r2SCAN with spin–orbit coupling gives n-type carriers in D022 tantalum trialuminide (remark: The undoped crystal's own electrons and holes change the coefficient by 10 μV/K or more up to 10²¹ per cm³ at 300 K, up to 10²¹ at 600 K and up to 10²¹ at 900 K, and the second set's often at heavier doping and lower temperature too. Those values hang on the overlap, and on giving electrons and holes the same relaxation time. HSE06 gives these bands no gap) a peak relaxation-time-normalized power factor at 300 K of 2.9 ×10¹⁰ W/(m K² s), a peak relaxation-time-normalized power factor at 600 K of 8.9 ×10¹⁰ W/(m K² s) and a peak relaxation-time-normalized power factor at 900 K of 21 ×10¹⁰ W/(m K² s). r2SCAN with spin–orbit coupling gives hole-type charge carriers in monoclinic Ca₅Si₂N₆ in C2/m a peak relaxation-time-normalized power factor at 300 K of 10 ×10¹⁰ W/(m K² s), a peak relaxation-time-normalized power factor at 600 K of 18 ×10¹⁰ W/(m K² s) and a peak relaxation-time-normalized power factor at 900 K of 20 ×10¹⁰ W/(m K² s). HSE06 with spin–orbit coupling predicts that electrons in LiH3As2O7 in C2/m has a peak relaxation-time-normalized power factor at 300 K of 3.0 ×10¹⁰ W/(m K² s), a peak relaxation-time-normalized power factor at 600 K of 8.2 ×10¹⁰ W/(m K² s) and a peak relaxation-time-normalized power factor at 900 K of 14 ×10¹⁰ W/(m K² s). r2SCAN with spin–orbit coupling predicts that holes in AgCu2PS4 in I-42m has a peak relaxation-time-normalized power factor at 300 K of 46 ×10¹⁰ W/(m K² s), a peak relaxation-time-normalized power factor at 600 K of 74 ×10¹⁰ W/(m K² s) and a peak relaxation-time-normalized power factor at 900 K of 80 ×10¹⁰ W/(m K² s). HSE06 with spin–orbit coupling predicts that electrons in Mg5Si2O8F2 in P21/c has a peak relaxation-time-normalized power factor at 300 K of 2.8 ×10¹⁰ W/(m K² s), a peak relaxation-time-normalized power factor at 600 K of 7.7 ×10¹⁰ W/(m K² s) and a peak relaxation-time-normalized power factor at 900 K of 14 ×10¹⁰ W/(m K² s). HSE06 with spin–orbit coupling gives electrons in SrAl2Ge2 in P-3m1 a maximum power factor divided by relaxation time at 300 K with a Seebeck coefficient magnitude of at least 100 μV/K of 11 ×10¹⁰ W/(m K² s) and a maximum power factor divided by relaxation time at 600 K with a Seebeck coefficient magnitude of at least 100 μV/K of 40 ×10¹⁰ W/(m K² s). HSE06 with spin–orbit coupling predicts that n-type carriers in rhombohedral SrBiO₃ in R3 has a peak relaxation-time-normalized power factor at 300 K of 15 ×10¹⁰ W/(m K² s), a peak relaxation-time-normalized power factor at 600 K of 15 ×10¹⁰ W/(m K² s) and a peak relaxation-time-normalized power factor at 900 K of 12 ×10¹⁰ W/(m K² s). r2SCAN with spin–orbit coupling predicts that hole-type charge carriers in orthorhombic BiAlO₃ in Pcca has a peak relaxation-time-normalized power factor at 300 K of 12 ×10¹⁰ W/(m K² s), a peak relaxation-time-normalized power factor at 600 K of 29 ×10¹⁰ W/(m K² s) and a peak relaxation-time-normalized power factor at 900 K of 40 ×10¹⁰ W/(m K² s). r2SCAN with spin–orbit coupling predicts that n-type carriers in cubic ordered Cd₀.₁₂₅Zn₀.₈₇₅Se in F4̄3m has a peak relaxation-time-normalized power factor at 300 K of 1.4 ×10¹⁰ W/(m K² s), a peak relaxation-time-normalized power factor at 600 K of 3.8 ×10¹⁰ W/(m K² s) and a peak relaxation-time-normalized power factor at 900 K of 6.8 ×10¹⁰ W/(m K² s). r2SCAN with spin–orbit coupling predicts that hole-type charge carriers in tetragonal Cd₄TeSeS₂ in I4̄2m (remark: The undoped crystal's own electrons and holes change the coefficient by 10 μV/K or more up to 10¹⁸ per cm³ at 900 K, and the second set's often at heavier doping and lower temperature too. Those values hang on the gap, and on giving electrons and holes the same relaxation time. r2SCAN usually makes a gap too narrow. HSE06 gives these bands a gap of 1.44 eV) has a maximum power factor divided by relaxation time at 300 K with a Seebeck coefficient magnitude of at least 100 μV/K of 7.2 ×10¹⁰ W/(m K² s). HSE06 with spin–orbit coupling predicts that n-type carriers in wolframite-type gallium tantalate in P2/c has a maximum power factor divided by relaxation time at 300 K with a Seebeck coefficient magnitude of at least 100 μV/K of 9.3 ×10¹⁰ W/(m K² s). r2SCAN with spin–orbit coupling predicts that n-type carriers in monoclinic MgPtAu₂O₄ in P2/m (remark: The undoped crystal's own electrons and holes change the coefficient by 10 μV/K or more up to 10¹⁹ per cm³ at 300 K, up to 10²⁰ at 600 K and up to 10²⁰ at 900 K, and the second set's often at heavier doping and lower temperature too. Those values, of which some even have their sign reversed, hang on the gap, and on giving electrons and holes the same relaxation time. r2SCAN usually makes a gap too narrow. HSE06 gives these bands a gap of 0.75 eV) has a peak relaxation-time-normalized power factor at 300 K of 9.1 ×10¹⁰ W/(m K² s), a peak relaxation-time-normalized power factor at 600 K of 29 ×10¹⁰ W/(m K² s) and a peak relaxation-time-normalized power factor at 900 K of 48 ×10¹⁰ W/(m K² s).